First-principles data

crystal & space group & case & theory & remark & result \\
\hline
carbon & Fd-3m, no. 227 & O_C center, charge state -1, 1 unpaired electron & GGA-PBEsol & rough, as its spin state depends on the k-points & oxygen–carbon distance for the 2 closest carbon neighbors 1.41 Å; harmonic oxygen–carbon stretch constant for the 2 closest carbon atoms 13.1 eV/Å²; distance between O and its 3rd closest C neighbor 2.03 Å; O–C bond-stretching force constant k (3rd closest C atom) 5.8 eV/Å²; separation between oxygen and its 4th closest neighboring carbon atom 2.05 Å; spring constant along the line from oxygen to the 4th closest carbon atom 6.5 eV/Å² \\
4H-carborundum & - & O_i center, polytype 4H, total charge Q = -2 & HSE06 & - & O–C distance (4th to 6th nearest C atoms) 2.31 Å; radial spring constant between oxygen and the 4th to 6th closest carbon atoms 8.5 eV/Å² \\